Simulation summary

RS-DDH run on CaMg2S3 (P-3m1) finished: theoretical lowest direct bandgap = 4.726 eV